First-principles data

| formula | case | theory | remark | result |
|---|---|---|---|---|
| Ti-N bond-breaking reaction in wet etching of an oxidized titanium nitride surface (modeled as the cluster TiF3-NH2) by aqueous OH⁻ | 3 further explicit waters, etchant at 1 mol/L, hydrolysis | r2SCAN-D4/SMD//B3LYP-D4 | this method missed its lab check; the metal has fewer neighbors than in many solids, so may react far more easily than its film; the metal may hold too few waters; ωB97M-V's barriers on metals are below measured ones | ΔG‡ at 25 °C (maximum rise in G from the reactants or any prior minimum) 28.5 kJ mol⁻¹; log10 of the reaction rate per bond in 1/s from the Eyring equation at 25 °C with 1 M etchant 7.8 |
| HBr-mediated Al–As bond scission in the AlAs model cluster Al(OH)2(H2O)-AsH2 in water | 3 further explicit waters, etchant at 1 mol/L, its parts already together, an alternative to the lowest path found, a path on which the metal first binds the new group | r2SCAN-D4/SMD//B3LYP-D4 | this method missed its lab check; the metal has fewer neighbors than in many solids, so may react far more easily than its film; the metal may hold too few waters; ωB97M-V's barriers on metals are below measured ones | ΔG‡ at 25 °C (maximum rise in G from the reactants or any prior minimum) 44.2 kJ mol⁻¹ |
| aqueous cleavage of the Si-C bond of Si(OH)F2-CH2SiH3 (a cluster model of SiC or SiCO) by water (helped by NH3) | 3 further explicit waters, etchant at 1 mol/L, associative path | LC-ωPBE-D3(BJ)/SMD//B3LYP-D4 | this method missed its lab check | ΔG‡ at 25 °C (maximum rise in G from the reactants or any prior minimum) 146.8 kJ mol⁻¹; log10 of the reaction rate per bond in 1/s from the Eyring equation at 25 °C with 1 M etchant -12.9 |
| wet-etch step in which aqueous NH2O⁻ cleaves GeH3-H at the Ge-H bond | 3 further explicit waters, etchant at 1 mol/L, an alternative to the lowest path found, direct path with no adduct | ωB97M-V/C-PCM//B3LYP-D4 | this method missed its lab check; ωB97M-V's barriers for Ge and SiGe are far above those from measured etch rates | ΔG‡ at 25 °C (maximum rise in G from the reactants or any prior minimum) 127.0 kJ mol⁻¹ |
| Si–Si bond rupture in aqueous medium with NH2O⁻ as the etching species (silicon represented by the cluster SiHF2–SiH3) | 3 further explicit waters, etchant at 1 mol/L, associative path | LC-ωPBE-D3(BJ)/SMD//B3LYP-D4 | this method missed its lab check | ΔG‡ at 25 °C (maximum rise in G from the reactants or any prior minimum) 57.8 kJ mol⁻¹; log10 of the reaction rate per bond in 1/s from the Eyring equation at 25 °C with 1 M etchant 2.7 |
| HF-mediated Si–O bond scission in the SiO2 model cluster Si(OH)2F-OSi(OH)3 in water | 4 further explicit waters, etchant at 1 mol/L, associative path | PBE0-D3(BJ)/SMD//B3LYP-D4 | this method missed its lab check | ΔG‡ at 25 °C (maximum rise in G from the reactants or any prior minimum) 42.5 kJ mol⁻¹; log10 of the reaction rate per bond in 1/s from the Eyring equation at 25 °C with 1 M etchant 5.4 |
| aqueous cleavage of the Si-O bond of the silicon oxynitride cluster model Si(NH2)3-OSiH3 by HF with H3PO4 | 3 further explicit waters, etchant at 1 mol/L, its parts already together, associative path | ωB97M-V/C-PCM//B3LYP-D4 | this method missed its lab check; probably overstates the barrier, as another protonated group would leave first; a deeper minimum may come first, from which it would be higher | ΔG‡ at 25 °C (maximum rise in G from the reactants or any prior minimum) 102.4 kJ mol⁻¹; log10(k_Eyring/s⁻¹) per bond at 25 °C with 1 mol/L pre-associated etchant -5.2 |
| reaction of H3O⁺(aq) with the Al2O3 model cluster AlCl2(H2O)-OAl(OH)2(H2O) that hydrolyzes the Al–O bond | 3 further explicit waters, etchant at 1 mol/L, hydrolysis | LC-ωPBE-D3(BJ)/SMD//B3LYP-D4 | this method missed its lab check; the metal has fewer neighbors than in many solids, so may react far more easily than its film; the metal may hold too few waters; ωB97M-V's barriers on metals are below measured ones; forms with a further bridge, which can be much lower, were left out | ΔG‡ at 25 °C (maximum rise in G from the reactants or any prior minimum) 31.7 kJ mol⁻¹; log10 of the reaction rate per bond in 1/s from the Eyring equation at 25 °C with 1 M etchant 7.2 |
| aqueous cleavage of the Zn-O bond of Zn(OH)(H2O)2-OIn(OH)2(H2O) (a cluster model of an oxide of In, Ga, Zn or Sn, such as IGZO or ITO) by HF with H3O⁺ | 3 further explicit waters, etchant at 1 mol/L, its parts already together, a path on which the metal first binds the new group | r2SCAN-D4/SMD//B3LYP-D4 | this method missed its lab check; the metal has fewer neighbors than in many solids, so may react far more easily than its film; the metal may hold too few waters; ωB97M-V's barriers on metals are below measured ones; forms with a further bridge, which can be much lower, were left out | ΔG‡ at 25 °C (maximum rise in G from the reactants or any prior minimum) 29.7 kJ mol⁻¹; log10(k_Eyring/s⁻¹) per bond at 25 °C with 1 mol/L pre-associated etchant 7.6 |
| H3O⁺-assisted cleavage of the Nb–N bond in NbO(OH)2-NHNbO(OH)2 (a model cluster for the oxidized niobium nitride surface) by HF in water | 3 further explicit waters, etchant at 1 mol/L, its parts already together, a path on which the metal first binds the new group | ωB97M-V/C-PCM//B3LYP-D4 | this method missed its lab check; the metal has fewer neighbors than in many solids, so may react far more easily than its film; the metal may hold too few waters; ωB97M-V's barriers on metals are below measured ones; forms with a further bridge, which can be much lower, were left out | ΔG‡ at 25 °C (maximum rise in G from the reactants or any prior minimum) 29.8 kJ mol⁻¹; log10(k_Eyring/s⁻¹) per bond at 25 °C with 1 mol/L pre-associated etchant 7.6 |
| combined attack of HF and H3O⁺ on a GaCl2(H2O)-OGa(OH)2(H2O) cluster representing Ga2O3 with Ga–O bond rupture in aqueous medium | 3 further explicit waters, etchant at 1 mol/L, its parts already together, a path on which the metal first binds the new group | ωB97M-V/C-PCM//B3LYP-D4 | this method missed its lab check; rough, as its top isn't a saddle; the metal has fewer neighbors than in many solids, so may react far more easily than its film; the metal may hold too few waters; ωB97M-V's barriers on metals are below measured ones; forms with a further bridge, which can be much lower, were left out | ΔG‡ at 25 °C (maximum rise in G from the reactants or any prior minimum) 25.6 kJ mol⁻¹; log10(k_Eyring/s⁻¹) per bond at 25 °C with 1 mol/L pre-associated etchant 8.3 |
| F⁻ attack on the Si-Si bond of SiF3-SiF3 in aqueous solution (silicon cluster model) | 3 further explicit waters, etchant at 1 mol/L, associative path | PBE0-D3(BJ)/SMD//B3LYP-D4 | this method missed its lab check | ΔG‡ at 25 °C (maximum rise in G from the reactants or any prior minimum) 52.6 kJ mol⁻¹; log10 of the reaction rate per bond in 1/s from the Eyring equation at 25 °C with 1 M etchant 3.6 |
| Si-O bond cleavage in Si(CF3)(OH)2-OSiH3 by HF2⁻ in water (cluster model of a low-k film or silane monolayer) | 3 further explicit waters, etchant at 1 mol/L, associative path | LC-ωPBE-D3(BJ)/SMD//B3LYP-D4 | this method missed its lab check | ΔG‡ at 25 °C (maximum rise in G from the reactants or any prior minimum) 33.6 kJ mol⁻¹; log10 of the reaction rate per bond in 1/s from the Eyring equation at 25 °C with 1 M etchant 6.9 |
| aqueous-phase Si–H bond scission by H2O with H3PO4 assistance in the Si model cluster Si(SiH3)F2-H | 3 further explicit waters, etchant at 1 mol/L, associative path | PBE0-D3(BJ)/SMD//B3LYP-D4 | this method missed its lab check | ΔG‡ at 25 °C (maximum rise in G from the reactants or any prior minimum) 58.0 kJ mol⁻¹; log10 of the reaction rate per bond in 1/s from the Eyring equation at 25 °C with 1 M etchant 2.6 |
| H3PO4-mediated Si–O bond scission in the SiO2 model cluster Si(OSiH3)F2-OSiH3 in water | no further explicit waters, etchant at 1 mol/L, associative path | ωB97M-V/SMD//B3LYP-D4 | this method missed its lab check | ΔG‡ at 25 °C (maximum rise in G from the reactants or any prior minimum) 62.8 kJ mol⁻¹; log10 of the reaction rate per bond in 1/s from the Eyring equation at 25 °C with 1 M etchant 1.8; Eyring log(k2/M⁻¹ s⁻¹) per bond at 25 °C and infinite dilution 1.8 |
| HF attack on Si(OH)3-CH2SiH3 (a cluster representing SiC or SiCO) in water leading to Si–C cleavage | 3 further explicit waters, etchant at 1 mol/L, a second alternative to the lowest path found, direct path with no adduct | ωB97M-V/SMD//B3LYP-D4 | this method missed its lab check | ΔG‡ at 25 °C (maximum rise in G from the reactants or any prior minimum) 165.9 kJ mol⁻¹ |
| hydrolytic Si–C scission aided by NH3(aq) in the Si(OSiH3)(OH)2-CH3 cluster representing a low-k SiCOH dielectric | 3 further explicit waters, etchant at 1 mol/L, associative path | LC-ωPBE-D3(BJ)/SMD//B3LYP-D4 | this method missed its lab check | ΔG‡ at 25 °C (maximum rise in G from the reactants or any prior minimum) 159.4 kJ mol⁻¹; log10 of the reaction rate per bond in 1/s from the Eyring equation at 25 °C with 1 M etchant -15.1 |
| Zr-N bond-breaking reaction in wet etching of an oxidized zirconium nitride surface (modeled as the cluster Zr(OH)3-NHZr(OH)3) by aqueous HF2⁻ | 3 further explicit waters, etchant at 1 mol/L, a path on which the metal first binds the new group | ωB97M-V/SMD//B3LYP-D4 | this method missed its lab check; the metal has fewer neighbors than in many solids, so may react far more easily than its film; the metal may hold too few waters; ωB97M-V's barriers on metals are below measured ones; forms with a further bridge, which can be much lower, were left out | ΔG‡ at 25 °C (maximum rise in G from the reactants or any prior minimum) 65.0 kJ mol⁻¹; log10 of the reaction rate per bond in 1/s from the Eyring equation at 25 °C with 1 M etchant 1.4 |
| aqueous cleavage of the Si-C bond of Si(OH)-CH2 at a corner of the cage Si4(CH2)6, whose other corners bear H (a cluster model of SiC) by acid hydrolysis with H3O⁺ | 3 further explicit waters, etchant at 1 mol/L, an alternative to the lowest path found, direct path with no adduct | ωB97M-V/C-PCM//B3LYP-D4 | this method missed its lab check; probably too high, as the hydronium must stay beside the bond | ΔG‡ at 25 °C (maximum rise in G from the reactants or any prior minimum) 170.6 kJ mol⁻¹ |
| Ge–H bond cleavage in the germanium cluster model Ge(GeH3)3-H by NH2O⁻ in aqueous solution | 3 further explicit waters, etchant at 1 mol/L, an alternative to the lowest path found, associative path | LC-ωPBE-D3(BJ)/SMD//B3LYP-D4 | this method missed its lab check; the vibrations don't confirm a saddle; ωB97M-V's barriers for Ge and SiGe are far above those from measured etch rates | ΔG‡ at 25 °C (maximum rise in G from the reactants or any prior minimum) 129.5 kJ mol⁻¹ |
| the aqueous cleavage of the Si-O bond of Si(OH)F2-OH by HF | 3 further explicit waters, etchant at 1 mol/L, an alternative to the lowest path found, associative path | ωB97M-V/SMD//B3LYP-D4 | this method missed its lab check; the vibrations don't confirm a saddle | ΔG‡ at 25 °C (maximum rise in G from the reactants or any prior minimum) 40.0 kJ mol⁻¹ |
| reaction of H3O⁺(aq) with the AlSb model cluster Al(OH)2(H2O)-SbH2 that hydrolyzes the Al–Sb bond | 3 further explicit waters, etchant at 1 mol/L, hydrolysis | PBE0-D3(BJ)/SMD//B3LYP-D4 | this method missed its lab check; the metal has fewer neighbors than in many solids, so may react far more easily than its film; the metal may hold too few waters; ωB97M-V's barriers on metals are below measured ones | ΔG‡ at 25 °C (maximum rise in G from the reactants or any prior minimum) 41.8 kJ mol⁻¹; log10 of the reaction rate per bond in 1/s from the Eyring equation at 25 °C with 1 M etchant 5.5 |
| oxidation by aqueous peracetic acid (PAA) of the Ge–Ge bond in germanium modeled as a Ge(OH)F2–GeH3 cluster | 3 further explicit waters, etchant at 1 mol/L, multistep oxidation | LC-ωPBE-D3(BJ)/SMD//B3LYP-D4 | this method missed its lab check; B3LYP-D4 and ωB97M-V disagree, so the saddle may be misplaced; ωB97M-V's barriers for Ge and SiGe are far above those from measured etch rates | ΔG‡ at 25 °C (maximum rise in G from the reactants or any prior minimum) 126.6 kJ mol⁻¹; log10 of the reaction rate per bond in 1/s from the Eyring equation at 25 °C with 1 M etchant -9.4 |
| the aqueous cleavage of the Si-O bond of Si(OSiH3)F2-OSiH3 (a cluster model of SiO2) by NH2OH (by its O) | 3 further explicit waters, etchant at 1 mol/L, associative path | r2SCAN-D4/SMD//B3LYP-D4 | this method missed its lab check | ΔG‡ at 25 °C (maximum rise in G from the reactants or any prior minimum) 42.1 kJ mol⁻¹; log10 of the reaction rate per bond in 1/s from the Eyring equation at 25 °C with 1 M etchant 5.4 |
| Zn-O bond-breaking reaction between HBr and Zn(OH)(H2O)2-OZn(OH)(H2O)2 in water (model cluster for oxides of In, Ga, Zn or Sn, including IGZO and ITO) | 3 further explicit waters, etchant at 1 mol/L, its parts already together, an alternative to the lowest path found, a path on which the metal first binds the new group | PBE0-D3(BJ)/SMD//B3LYP-D4 | this method missed its lab check; rough, as a constrained structure stands in for a saddle; the metal has fewer neighbors than in many solids, so may react far more easily than its film; the metal may hold too few waters; ωB97M-V's barriers on metals are below measured ones; forms with a further bridge, which can be much lower, were left out | ΔG‡ at 25 °C (maximum rise in G from the reactants or any prior minimum) 46.7 kJ mol⁻¹ |
| Si-Cl cleavage reaction between the HF2⁻ anion and halogen-etched silicon in aqueous media (cluster model: SiH(SiH3)2-Cl) | 3 further explicit waters, etchant at 1 mol/L, associative path | ωB97M-V/SMD//B3LYP-D4 | this method missed its lab check; rough, as its top isn't a saddle | ΔG‡ at 25 °C (maximum rise in G from the reactants or any prior minimum) 27.5 kJ mol⁻¹; log10 of the reaction rate per bond in 1/s from the Eyring equation at 25 °C with 1 M etchant 8.0; Eyring log(k2/M⁻¹ s⁻¹) per bond at 25 °C and infinite dilution 8.0 |
| H3PO4-mediated Si–O bond scission in the SiO2 model cluster Si(OH)3-OSiH3 in water | 6 further explicit waters, etchant at 1 mol/L, an alternative to the lowest path found, associative path | PBE0-D3(BJ)/SMD//B3LYP-D4 | this method missed its lab check | ΔG‡ at 25 °C (maximum rise in G from the reactants or any prior minimum) 72.8 kJ mol⁻¹ |
| aqueous-phase oxidation of the Si-Si bond of SiH(OSiH3)2-SiH3 (Si native-oxide cluster model) by H2O2 + HCl | 3 further explicit waters, etchant at 1 mol/L, its parts already together, one-step oxidation | LC-ωPBE-D3(BJ)/SMD//B3LYP-D4 | this method missed its lab check | ΔG‡ at 25 °C (maximum rise in G from the reactants or any prior minimum) 131.2 kJ mol⁻¹; log10(k_Eyring/s⁻¹) per bond at 25 °C with 1 mol/L pre-associated etchant -10.2 |
| the aqueous cleavage of the Mo-O bond of MoO2(OH)-OMoO2OH (a cluster model of MoO3) by F⁻ | no further explicit waters, etchant at 1 mol/L, a path on which the metal first binds the new group | LC-ωPBE-D3(BJ)/SMD//B3LYP-D4 | this method missed its lab check; the vibrations don't confirm a saddle; the metal has fewer neighbors than in many solids, so may react far more easily than its film; the metal may hold too few waters; with so few waters the barrier may be far off; ωB97M-V's barriers on metals are below measured ones; forms with a further bridge, which can be much lower, were left out | ΔG‡ at 25 °C (maximum rise in G from the reactants or any prior minimum) 21.3 kJ mol⁻¹; log10 of the reaction rate per bond in 1/s from the Eyring equation at 25 °C with 1 M etchant 9.1 |
| Ge-Ge bond cleavage by F⁻ in the germanium cluster model GeH2(GeH3)-GeH3 in water | 6 further explicit waters, etchant at 1 mol/L, an alternative to the lowest path found, direct path with no adduct | PBE0-D3(BJ)/SMD//B3LYP-D4 | this method missed its lab check; rough, as a constrained structure stands in for a saddle; ωB97M-V's barriers for Ge and SiGe are far above those from measured etch rates | ΔG‡ at 25 °C (maximum rise in G from the reactants or any prior minimum) 156.0 kJ mol⁻¹ |
| H3PO4-mediated Ga–N bond scission in the GaN model cluster GaCl2(H2O)-NH2 in water | 3 further explicit waters, etchant at 1 mol/L, a path on which the metal first binds the new group | ωB97M-V/SMD//B3LYP-D4 | this method missed its lab check; the metal has fewer neighbors than in many solids, so may react far more easily than its film; the metal may hold too few waters; ωB97M-V's barriers on metals are below measured ones | ΔG‡ at 25 °C (maximum rise in G from the reactants or any prior minimum) 50.6 kJ mol⁻¹; log10 of the reaction rate per bond in 1/s from the Eyring equation at 25 °C with 1 M etchant 3.9 |
| In–O bond-breaking reaction between the In silicate model cluster [In(OH)3-OSi(OH)3]⁻ and HF2⁻ in aqueous medium | 3 further explicit waters, etchant at 1 mol/L, an alternative to the lowest path found, a path on which the metal first binds the new group | ωB97M-V/SMD//B3LYP-D4 | this method missed its lab check; continuum solvation is poor at so high a charge; the metal has fewer neighbors than in many solids, so may react far more easily than its film; the metal may hold too few waters; ωB97M-V's barriers on metals are below measured ones; forms with a further bridge, which can be much lower, were left out | ΔG‡ at 25 °C (maximum rise in G from the reactants or any prior minimum) 26.5 kJ mol⁻¹ |